Calculated properties

Within hybrid DFT (HSE06), monoclinic Sr2CmNbO6 (P21/c) is found to have a computed Eg of 4.05 eV.
Within DFT (r2SCAN), orthorhombic intermetallic Sr4CuIn3 (Pmm2) is found to have a wavelength of the dip in reflectivity of 530 nm and a reflectivity at the dip of 44 %.